DFT results

r²SCAN gives 4H-GeC [P63mc] (-3% uniaxial strain along [0001]) a lattice constant a of 3.235 Å, a lattice parameter c of 10.26 Å, a density of 6.046 g/cm^3, a mean nearest-neighbour (NN) spacing of 1.943 Å, a shortest C–X distance (X in the first shell) of 1.937 Å and a first-shell C bond distance (max.) of 1.970 Å.

r²SCAN+D3(BJ) gives C22H10Cl4N2 [P-1] (at 2 GPa) a lattice constant a of 6.834 Å, a lattice parameter b of 8.260 Å, a lattice parameter c of 8.462 Å, a density of 1.796 g/cm^3, a mean nearest-neighbour (NN) spacing of 1.236 Å and a shortest H–X distance (X in the first shell) of 1.081 Å.

r²SCAN gives Mg1 Sr4 Zn3 [P4/mmm] a lattice constant a of 5.527 Å, a lattice parameter c of 8.107 Å, a density of 3.828 g/cm^3 and a mean nearest-neighbour (NN) spacing of 3.399 Å.

PBEsol gives As1 Mn1 Ti1 [P-62m] (120° spin configuration) a lattice constant a of 6.333 Å, a lattice parameter c of 3.491 Å, a density of 7.303 g/cm^3 and a mean nearest-neighbour (NN) spacing of 2.446 Å.

r²SCAN predicts that Al1 Cu2 Ga5 Ir2 Ni2 [I4mm] (at a pressure of 4 GPa) has a lattice constant a of 4.206 Å, a lattice parameter c of 17.22 Å, a density of 10.95 g/cm^3, a mean nearest-neighbour (NN) spacing of 2.523 Å, a shortest Ni–X distance (X in the first shell) of 2.481 Å and a first-shell Ni bond distance (max.) of 2.974 Å.

PBEsol gives Dy1 In1 Se2 [R-3m] a lattice constant a of 4.080 Å, a lattice parameter c of 22.36 Å, a density of 6.727 g/cm^3 and a mean nearest-neighbour (NN) spacing of 2.932 Å.

HSE06 predicts that Cd3 Ge1 S3 Te1 [Amm2] ((001) in-plane biaxial strain of -1.5%) has a lattice constant a of 4.102 Å, a lattice parameter b of 9.272 Å, a lattice parameter c of 11.09 Å, a density of 4.990 g/cm^3, a mean nearest-neighbour (NN) spacing of 2.579 Å and a shortest Te–X distance (X in the first shell) of 2.781 Å.

HSE06 predicts that HfO2 [Pca21] has a lattice constant a of 5.213 Å, a lattice parameter b of 5.004 Å, a lattice parameter c of 5.031 Å, a density of 10.65 g/cm^3 and a mean nearest-neighbour (NN) spacing of 2.052 Å. Experimentally, HfO2 (phase not stated) has a density of 10.2 g/cm³.

HSE06 predicts that Al1 As1 S1 Se3 [P1] (uniaxial strain ∥ [010]: -0.8%) has a lattice constant a of 5.896 Å, a lattice parameter b of 5.971 Å, a lattice parameter c of 6.234 Å, a density of 3.738 g/cm^3, a mean nearest-neighbour (NN) spacing of 2.273 Å and a shortest As–X distance (X in the first shell) of 2.190 Å.

r²SCAN+D3(BJ) gives Mo1 S8 Ti1 V2 [Pmm2] a lattice constant a of 3.202 Å, a lattice parameter b of 11.95 Å, a lattice parameter c of 5.583 Å, a density of 3.903 g/cm^3 and a mean nearest-neighbour (NN) spacing of 2.366 Å.

r²SCAN predicts that Y3PSb2 [P-3m1] (+0.75% biaxial strain in the (0001) plane) has a lattice constant a of 4.271 Å, a lattice parameter c of 10.49 Å, a density of 5.420 g/cm^3, a mean nearest-neighbour (NN) spacing of 2.993 Å, a shortest P–X distance (X in the first shell) of 2.912 Å and a first-shell P bond distance (max.) of 2.912 Å.

HSE06+D3 gives C1 O2 [P42/mnm] (at a pressure of 2 GPa) a lattice constant a of 4.091 Å, a lattice parameter c of 4.609 Å, a density of 1.895 g/cm^3, a mean nearest-neighbour (NN) spacing of 1.161 Å, a shortest O–X distance (X in the first shell) of 1.161 Å and a first-shell O bond distance (max.) of 1.161 Å. In experiments on C1 O2 (cubic, Pa-3) at ambient pressure, the density is 1.56 g/cm³ (194 K).